Computed values

Y5Ru4Zn (space group P4/mmm, No. 123) by r²SCAN → electrons per atom (filled shells, Y 4d) 2.1, band centre from the Fermi level (filled shells, Y 4d) -1.81 eV, electrons per atom (filled shells, Ru 4d) 7.5, band centre from the Fermi level (filled shells, Ru 4d) -1.52 eV, electrons per atom (filled shells, Zn 3d) 9.9, band centre from the Fermi level (filled shells, Zn 3d) -7.32 eV
K3TiO3(NH2) (space group P-1, No. 2) by r²SCAN → electrons per atom (filled shells, N 2p) 4.5, band centre from the valence band top (filled shells, N 2p) -2.62 eV, electrons per atom (filled shells, H 1s) 0.4, band centre from the valence band top (filled shells, H 1s) -5.45 eV
HfTiGe (space group I4/mmm) by r²SCAN → electrons per atom (filled shells, Ge 4p) 3.2, band centre from the Fermi level (filled shells, Ge 4p) -3.05 eV
Sr2Pd4In3Ga (space group P-4m2, No. 115) by r²SCAN → electrons per atom (filled shells, Ga 4s) 1.4, band centre from the Fermi level (filled shells, Ga 4s) -6.14 eV, electrons per atom (filled shells, Ga 4p) 2.2, band centre from the Fermi level (filled shells, Ga 4p) -2.54 eV
EuCuSn2 (space group Cmcm, No. 63) by r²SCAN → electrons per atom (filled shells, Sn 5s) 1.4, band centre from the Fermi level (filled shells, Sn 5s) -7.64 eV, electrons per atom (filled shells, Sn 5p) 2.9, band centre from the Fermi level (filled shells, Sn 5p) -2.87 eV
Zr2NiSi3 (space group Fmmm, No. 69) by r²SCAN → electrons per atom (filled shells, Zr 4d) 3.2, band centre from the Fermi level (filled shells, Zr 4d) -2.75 eV, electrons per atom (filled shells, Ni 3d) 8.9, band centre from the Fermi level (filled shells, Ni 3d) -2.69 eV, electrons per atom (filled shells, Si 3p) 3.0, band centre from the Fermi level (filled shells, Si 3p) -4.42 eV
CrPd6Cu2 (space group C2/m, No. 12) by r²SCAN → electrons per atom (filled shells, Cr 3d) 4.8, band centre from the Fermi level (filled shells, Cr 3d) -1.92 eV, electrons per atom (filled shells, Pd 4d) 9.3, band centre from the Fermi level (filled shells, Pd 4d) -2.73 eV, electrons per atom (filled shells, Cu 3d) 9.8, band centre from the Fermi level (filled shells, Cu 3d) -2.15 eV
LiAcOI2 (space group P4/nmm) by r2SCAN+rVV10 → electrons per atom (filled shells, I 5p) 5.4, band centre from the valence band top (filled shells, I 5p) -1.44 eV
Mg3Au4Ge (space group R-3m, No. 166) by r²SCAN → electrons per atom (filled shells, Au 5d) 9.8, band centre from the Fermi level (filled shells, Au 5d) -5.07 eV, electrons per atom (filled shells, Ge 4s) 1.8, band centre from the Fermi level (filled shells, Ge 4s) -8.30 eV, electrons per atom (filled shells, Ge 4p) 3.3, band centre from the Fermi level (filled shells, Ge 4p) -3.85 eV
Y2Fe3Ni (space group R-3m, No. 166) by r²SCAN → electrons per atom (filled shells, Y 4d) 2.4, band centre from the Fermi level (filled shells, Y 4d) -2.21 eV, electrons per atom (filled shells, Fe 3d) 6.7, band centre from the Fermi level (filled shells, Fe 3d) -2.59 eV, electrons per atom (filled shells, Ni 3d) 8.8, band centre from the Fermi level (filled shells, Ni 3d) -2.38 eV
CaRu2C2 (space group Fddd, No. 70) by r²SCAN → electrons per atom (filled shells, Ru 4d) 6.9, band centre from the Fermi level (filled shells, Ru 4d) -3.52 eV, electrons per atom (filled shells, C 2p) 3.2, band centre from the Fermi level (filled shells, C 2p) -5.11 eV
K5Na3I8 (space group R-3m, No. 166) by r2SCAN+rVV10 → electrons per atom (filled shells, K 3p) 6.0, band centre from the valence band top (filled shells, K 3p) -12.33 eV, electrons per atom (filled shells, I 5p) 5.7, band centre from the valence band top (filled shells, I 5p) -0.71 eV
Sc2TeS (space group P63/mmc, No. 194) by r²SCAN → electrons per atom (filled shells, S 3p) 4.7, band centre from the Fermi level (filled shells, S 3p) -5.78 eV
YVPt2Sn2 (space group Pmn21, No. 31) by r²SCAN → electrons per atom (filled shells, Y 4d) 2.2, band centre from the valence band top (filled shells, Y 4d) -2.39 eV, electrons per atom (filled shells, V 3d) 3.8, band centre from the valence band top (filled shells, V 3d) -1.61 eV, electrons per atom (filled shells, Pt 5d) 8.9, band centre from the valence band top (filled shells, Pt 5d) -3.83 eV
KNaPdH4 (space group I-4m2, No. 119) by r²SCAN → electrons per atom (filled shells, K 3p) 6.0, band centre from the valence band top (filled shells, K 3p) -12.16 eV, electrons per atom (filled shells, Pd 4d) 9.3, band centre from the valence band top (filled shells, Pd 4d) -1.28 eV, electrons per atom (filled shells, H 1s) 1.3, band centre from the valence band top (filled shells, H 1s) -1.86 eV
LaPt2SnSi (space group P4/nmm, No. 129) by r²SCAN → electrons per atom (filled shells, La 5d) 2.1, band centre from the Fermi level (filled shells, La 5d) -2.87 eV, electrons per atom (filled shells, La 4f) 0.2, band centre from the Fermi level (filled shells, La 4f) -2.35 eV, electrons per atom (filled shells, Pt 5d) 9.0, band centre from the Fermi level (filled shells, Pt 5d) -3.91 eV
C11H14N2OS (space group P-1, No. 2) by r2SCAN+rVV10 → electrons per atom (filled shells, N 2p) 3.7, band centre from the valence band top (filled shells, N 2p) -6.10 eV, electrons per atom (filled shells, S 3p) 4.4, band centre from the valence band top (filled shells, S 3p) -1.16 eV
La2TiTaN5 (space group Cmc21, No. 36) by r²SCAN → electrons per atom (filled shells, Ta 5d) 2.7, band centre from the valence band top (filled shells, Ta 5d) -3.42 eV, electrons per atom (filled shells, N 2p) 4.0, band centre from the valence band top (filled shells, N 2p) -2.39 eV
C16H16BFeP (space group P-1, No. 2) by r2SCAN+rVV10 → electrons per atom (filled shells, P 3p) 2.6, band centre from the valence band top (filled shells, P 3p) -6.00 eV, electrons per atom (filled shells, H 1s) 0.7, band centre from the valence band top (filled shells, H 1s) -6.06 eV
Co2MnFe3(PO4)6 (space group R3, No. 146) by r2SCAN+U → electrons per atom (filled shells, P 3p) 1.0, band centre from the valence band top (filled shells, P 3p) -5.25 eV, electrons per atom (filled shells, O 2p) 5.1, band centre from the valence band top (filled shells, O 2p) -3.06 eV
La3IrGa3Ge2 (space group P-62m, No. 189) by r²SCAN → electrons per atom (filled shells, Ge 4p) 2.7, band centre from the Fermi level (filled shells, Ge 4p) -2.23 eV
Cs6Fe3Br14 (space group P1) by r2SCAN+U+rVV10 → electrons per atom (filled shells, Cs 5p) 6.0, band centre from the valence band top (filled shells, Cs 5p) -7.44 eV, electrons per atom (filled shells, Fe 3d) 6.0, band centre from the valence band top (filled shells, Fe 3d) -5.64 eV, electrons per atom (filled shells, Br 4p) 5.6, band centre from the valence band top (filled shells, Br 4p) -2.14 eV
CaLa2SiN (space group P4/mmm) by r²SCAN → electrons per atom (filled shells, La 5d) 2.0, band centre from the Fermi level (filled shells, La 5d) -2.36 eV, electrons per atom (filled shells, La 4f) 0.2, band centre from the Fermi level (filled shells, La 4f) -2.30 eV, electrons per atom (filled shells, Si 3p) 3.3, band centre from the Fermi level (filled shells, Si 3p) -1.97 eV
Sr2LuRhO6 (space group P21/c, No. 14) by r²SCAN → electrons per atom (filled shells, Lu 5d) 1.4, band centre from the Fermi level (filled shells, Lu 5d) -3.38 eV, electrons per atom (filled shells, Lu 4f) 14, band centre from the Fermi level (filled shells, Lu 4f) -2.46 eV, electrons per atom (filled shells, Rh 4d) 6.7, band centre from the Fermi level (filled shells, Rh 4d) -4.39 eV